Calculated properties

- CrFePd4 (space group P4/mmm, no. 123): r²SCAN cell volume per atom 14.3 A^3/atom